Simulation summary

Crystal & Symmetry & System & Method & Remark & Result \\
\hline
KSrSb & P63/mmc & Ca substituting for K, 1 in 16 & r²SCAN & - & lattice constant a 5.822 Å; lattice constant c 7.193 Å; mean distance from the doped site to its 14 nearest neighbours 3.758 Å; change in volume per atom -0.318 % \\
YbAgBi & P63mc, hexagonal & In replacing Bi, site fraction 1/12 & r²SCAN & - & lattice constant a 4.820 Å; lattice constant c 7.738 Å; mean distance from the doped site to its 10 nearest neighbours 3.115 Å; change in volume per atom -0.424 % \\
MnFeCo2 & P4/mmm & Ru substituting for Fe, 1 in 8 & r²SCAN & - & lattice constant a 4.039 Å; lattice constant c 2.852 Å; mean distance from the doped site to its 8 nearest neighbours 2.488 Å; change in volume per atom 1.309 % \\
Y2HfN3 & P-3m1, trigonal & Zr replacing Hf, site fraction 1/4 & r²SCAN & - & lattice constant a 3.352 Å; lattice constant c 8.304 Å; mean distance from the doped site to its 6 nearest neighbours 2.312 Å; change in volume per atom 0.357 % \\
Y4Zn3Al & Pmmm, orthorhombic & - & r²SCAN & - & lattice constant a 3.564 Å; lattice constant b 5.068 Å; lattice constant c 10.14 Å \\
Mg3PtAu2 & P4/mmm & - & r²SCAN & - & lattice constant a 3.189 Å; lattice constant c 9.914 Å; density 10.90 g/cm³; mean distance to the nearest neighbour 2.779 Å; shortest distance between two atoms 2.730 Å \\
Rb3K2CuP2 & R-3m & - & HSE & - & lattice constant a 5.763 Å; lattice constant c 26.16 Å; density 3.046 g/cm³; mean distance to the nearest neighbour 2.990 Å; mean distance from P to its nearest neighbour 2.250 Å \\
Ti3B4 & C2/m, monoclinic & C replacing B (3-fold site), site fraction 1/20 & r²SCAN & - & lattice constant a 4.444 Å; lattice constant b 13.66 Å; lattice constant c 3.020 Å; mean distance from the doped site to its 3 nearest neighbours 1.716 Å; change in volume per atom -0.759 % \\
ordered Sn0.25Ge0.75 & P3m1, trigonal & - & r²SCAN & - & lattice constant a 4.149 Å; lattice constant c 13.84 Å \\
ZrSn3S6Se2 & P3m1 & As substituting for S (site 4 of 6), 1 in 18 & r²SCAN+D3(BJ) & - & lattice constant a 3.722 Å; lattice constant c 23.82 Å; mean distance from the doped site to its 3 nearest neighbours 2.658 Å; change in volume per atom 0.114 % \\
NiZnGeO4 & Cmcm, orthorhombic & F replacing O (3-fold site), 4.17% F substitution & r²SCAN & not the ground state & lattice constant a 5.587 Å; lattice constant b 8.833 Å; lattice constant c 6.174 Å; mean distance from the doped site to its 3 nearest neighbours 2.045 Å; change in volume per atom 1.278 % \\
1T-PtS2 & - & Cd replacing Pt, site fraction 1/9 & r²SCAN+rVV10 & - & lattice constant a 3.598 Å; lattice constant c 4.849 Å; mean distance from the doped site to its 6 nearest neighbours 2.606 Å; change in volume per atom -2.911 % \\
Fe2Si & P-3m1, trigonal & Mo replacing Fe (next to 2 Fe and 6 Si), site fraction 1/24 & r²SCAN & doubtful: the cells may be in different spin or electronic states, so their differences needn't come from the stated change & lattice constant a 3.986 Å; lattice constant c 4.927 Å; mean distance from the doped site to its 8 nearest neighbours 2.542 Å; change in volume per atom 6.416 % \\
MnIr8 & I4/mmm & Fe substituting for Ir (next to 10 Ir and 2 Mn), 1 in 24 & GGA-PBEsol & - & lattice constant a 8.039 Å; lattice constant c 3.796 Å; mean distance from the doped site to its 12 nearest neighbours 2.660 Å; change in volume per atom -0.843 % \\
Ca6Ti11SbO24 & Cm & - & r²SCAN & - & lattice constant a 9.832 Å; lattice constant b 9.261 Å; lattice constant c 10.18 Å \\
V6IrNi & Pm-3, cubic & Ru replacing Ir, site fraction 1/4 & r²SCAN & - & lattice constant a 4.699 Å; mean distance from the doped site to its 12 nearest neighbours 2.627 Å; change in volume per atom -0.112 % \\
InGa4AlSb6 & P2 & - & r²SCAN & - & lattice constant a 6.209 Å; lattice constant b 6.207 Å; lattice constant c 9.823 Å \\
CaAg4ZnGa2 & R-3m, rhombohedral & - & GGA-PBEsol & - & lattice constant a 4.459 Å; lattice constant c 25.54 Å; density 7.663 g/cm³; mean distance to the nearest neighbour 2.669 Å; shortest distance between two atoms 2.542 Å \\
hcp Ti & - & substitutional Sb impurity, site fraction 1/36 & GGA-PBEsol & - & lattice constant a 2.902 Å; lattice constant c 4.610 Å; mean distance from the doped site to its 12 nearest neighbours 2.891 Å; change in volume per atom 0.508 % \\
WO3 & P-421m, tetragonal & Bi replacing W, site fraction 1/8 & r²SCAN & - & lattice constant a 7.682 Å; lattice constant c 3.895 Å; mean distance from the doped site to its 6 nearest neighbours 2.039 Å; change in volume per atom 2.464 % \\
orthorhombic SiSe2 & - & Pt replacing Si, site fraction 1/12 & r²SCAN+D3(BJ) & - & lattice constant a 5.898 Å; lattice constant b 9.613 Å; lattice constant c 5.971 Å; mean distance from the doped site to its 4 nearest neighbours 2.383 Å; change in volume per atom 0.633 % \\
RbKSr2I6 & R3, rhombohedral & - & GGA-PBEsol & - & lattice constant a 8.646 Å; lattice constant c 21.95 Å \\
BaCaIr2N2 & P-4m2 & Na substituting for Ca, 1 in 4 & r²SCAN & - & lattice constant a 3.738 Å; lattice constant c 7.930 Å; mean distance from the doped site to its 4 nearest neighbours 2.534 Å; change in volume per atom -0.263 % \\
2H-SnS2 & - & As replacing Sn, site fraction 1/9 & r²SCAN+rVV10 & - & lattice constant a 3.641 Å; lattice constant c 5.956 Å; mean distance from the doped site to its 6 nearest neighbours 2.512 Å; change in volume per atom -1.257 % \\
LiNbO2 & P63/mmc & Pb substituting for Nb, 1 in 8 & r²SCAN & - & lattice constant a 2.960 Å; lattice constant c 10.48 Å; mean distance from the doped site to its 6 nearest neighbours 2.368 Å; change in volume per atom 4.393 % \\
YSc2InN & P2/m & W substituting for Sc, 1 in 12 & r²SCAN & - & lattice constant a 4.505 Å; lattice constant b 4.427 Å; lattice constant c 4.765 Å; mean distance from the doped site to its 2 nearest neighbours 2.233 Å; change in volume per atom -1.334 % \\
K2NaAlP2 & Ibam, orthorhombic & Hg replacing Na, 25% Hg substitution & r²SCAN & - & lattice constant a 6.666 Å; lattice constant b 14.59 Å; lattice constant c 6.251 Å; mean distance from the doped site to its 12 nearest neighbours 3.169 Å; change in volume per atom 0.618 % \\
BaSrMnO4 & I4mm & Y substituting for Sr, 1 in 4 & r²SCAN & - & lattice constant a 3.867 Å; lattice constant c 12.92 Å; mean distance from the doped site to its 9 nearest neighbours 2.528 Å; change in volume per atom 0.591 % \\
Rh5Co8Ni3 & P3m1 & - & GGA-PBEsol & - & lattice constant a 2.569 Å; lattice constant c 32.53 Å \\
MgLaNO & Pmc21, orthorhombic & - & r²SCAN & - & lattice constant a 3.979 Å; lattice constant b 6.030 Å; lattice constant c 5.466 Å \\
In3B2P2As3 & Cm & Sb substituting for P (3-fold site), 1 in 6 & r²SCAN & - & lattice constant a 20.79 Å; lattice constant b 3.860 Å; lattice constant c 5.460 Å; mean distance from the doped site to its 3 nearest neighbours 2.402 Å; change in volume per atom 2.709 % \\
Fr3As & P63/mmc, hexagonal & - & r²SCAN & - & lattice constant a 6.498 Å; lattice constant c 11.56 Å \\